Within hybrid DFT (HSE06), interstitial Al in wurtzite GaN (P63mc) (charge +3) is found to have an interatomic distance r between Al and its 4th–6th closest Ga atoms of 2.54 Å and a k_stretch(Al–Ga) for the 4th–6th nearest Ga of 6.7 eV/Å².